Simulation summary

hybrid DFT (HSE06) run on TlPaOS2 (P4/nmm) finished: calculated bandgap = 0.24 eV
DFT-PBEsol run on BaCuO2 (Pnma) finished: calculated density = 6.16 g/cm³
DFT (r2SCAN) run on ReMnNdO6 (P21, no. 4) finished: calculated density = 6.83 g/cm³, energy above the lowest-energy combination of other phases = 26 meV atom⁻¹
DFT (r2SCAN) run on CuLuSi (P63/mmc, no. 194) finished: energy above the lowest-energy combination of other phases = -47 meV atom⁻¹
r²SCAN+rVV10 run on ZrSr2Cl8 (P21/c, no. 14) finished: average volume per atom = 27.1 Å³ per atom
r²SCAN+U run on NbTlCl3 (P-6, no. 174) finished: average volume per atom = 25.8 Å³ per atom
DD-r²SCANH run on BeCaO2 (P3121, no. 152) finished: DD-r2SCANH minimum direct gap minus fundamental gap = 0.20 eV
DFT (r2SCAN) run on GaEuPO4 (P21/m, no. 11) (remark: the magnetic order is undecided) finished: magnetic moment = 1.00 μB/atom
DFT (r2SCAN) run on CrTlSe2 (P-3m1, no. 164) (remark: the magnetic order is undecided) finished: largest atom-resolved magnetic moment = 2.98 μB, saturation magnetisation μ_0M_s = 0.00 T, modulus of the electron spin polarization P(E_F) = 0.0 %, lowest energy among non-FM spin configurations, referenced to FM = -2 meV per magnetic atom
HSEsol run on YLiSe2 (R-3m, no. 166) finished: calculated bandgap = 2.20 eV
DFT (r2SCAN) run on HfTiRh2Sb2 (I-42d) finished: calculated density = 9.47 g/cm³, energy above the lowest-energy combination of other phases = 8 meV atom⁻¹, cohesive energy E_c = 5.49 eV per atom
r²SCAN+U run on Mn2Li3O5 (C2/m, no. 12) finished: spin polarisation of the current along its most favourable direction = 0.0 %, maximum altermagnetic spin splitting = 0.00 eV, mean altermagnetic spin-splitting energy ⟨ΔE⟩ = 0.000 eV
G0W0 with the Wannier-Mott model (from r²SCAN) run on AlZn2LiS4 (Pmn21, no. 31) (remark: with the Wannier-Mott model standing in for that equation) finished: calculated optical energy gap from BSE on top of G0W0 = 4.64 eV
DFT (r2SCAN) run on AlNiCo2 (P4/mmm, no. 123) finished: heat of formation = -0.25 eV per atom
r²SCAN+rVV10 run on VHg3S2F6 (C2/m, no. 12) (remark: the magnetic order is undecided) finished: magnetic moment = 0.08 μB/atom
r²SCAN+rVV10 run on AuK2I4 (P4/mmm, no. 123) finished: average volume per atom = 40.8 Å³ per atom
r²SCAN+U run on PdNiF6 (R-3, no. 148) finished: average volume per atom = 11.7 Å³ per atom
DFT-PBE run on Ti4ZrN5 (C2/m, no. 12) finished: average volume per atom = 10.1 Å³ per atom
r²SCAN+U run on Cs4Mn3V4O15 (R-3) finished: largest atom-resolved magnetic moment = 4.28 μB, saturation magnetisation μ_0M_s = 0.00 T, lowest energy among non-FM spin configurations, referenced to FM = -2 meV per magnetic atom
r²SCAN+rVV10 run on CuGd2O2N (Immm, no. 71) finished: calculated density = 8.07 g/cm³, energy above the lowest-energy combination of other phases = 114 meV atom⁻¹, cohesive energy E_c = 6.27 eV per atom
r²SCAN+rVV10 run on TlPdBr3 (Pbam) finished: magnetic moment = 0.00 μB/atom
r²SCAN+D4, harmonic run on NbTa2Br7 (I4/mmm, no. 139) finished: softest optical mode frequency at the Γ point (r2SCAN, negative for an unstable mode) = 44 cm-1, highest zone-centre mode frequency from r²SCAN, neglecting LO–TO splitting = 283 cm-1, r2SCAN frequency of the softest cell-doubling mode (imaginary shown as negative) = 9 cm-1, softest unstable phonon frequency calculated with the r2SCAN functional (negative, or 0 if there is none) = 0 cm-1, maximum phonon frequency (r2SCAN) = 289 cm-1, average phonon frequency (r2SCAN) = 139 cm-1
r²SCAN+rVV10 run on PtK2At6 (I4/mmm, no. 139) finished: average volume per atom = 40.3 Å³ per atom
r²SCAN+rVV10 run on Ba2SbBSe5 (P21/m, no. 11) finished: calculated density = 4.88 g/cm³, energy above the lowest-energy combination of other phases = 48 meV atom⁻¹, cohesive energy E_c = 4.21 eV per atom
DFT (r2SCAN) run on Bi3Mn2 (Ibam, no. 72) finished: magnetic moment = 1.41 μB/atom
DFT (r2SCAN) run on Y2Ti2O5S2 (I4/mmm) finished: heat of formation = -3.20 eV per atom
DFT (r2SCAN) run on MgMnO4H2 (Pm, no. 6) finished: magnetic moment = 0.00 μB/atom
r²SCAN+U run on CoPO4 (Cmcm) finished: calculated density = 4.01 g/cm³, energy above the lowest-energy combination of other phases = 7 meV atom⁻¹
r²SCAN+U run on Mn2HF3 (Amm2, no. 38) finished: largest atom-resolved magnetic moment = 4.07 μB, saturation magnetisation μ_0M_s = 0.00 T, lowest energy among non-FM spin configurations, referenced to FM = -29 meV per magnetic atom
DFT (r2SCAN) run on Mg2Ge3O10H4 (P1, no. 1) finished: calculated density = 4.58 g/cm³, energy above the lowest-energy combination of other phases = 19 meV atom⁻¹, cohesive energy E_c = 4.62 eV per atom
DFT-PBE run on ZrRuGe (Ima2) finished: magnetic moment = 0.00 μB/atom
r²SCAN+U+rVV10 run on NbMnBr6 (C2, no. 5) finished: calculated smallest direct gap = 0.54 eV